Calculations on a Zn atom (bonded to 3 O at 1.81 to 2.01 Å) in InGaZnO4 in a low-density amorphous state at 4.75 g/cm³ (quenched, defect-free, sample ID 8) with r2SCAN with semicore states (remark: such values missed their lab check; a learned potential made the glass; the sign means little, as η is near 1) yield a ⁶⁷Zn quadrupolar coupling constant C_Q of -49.1 MHz.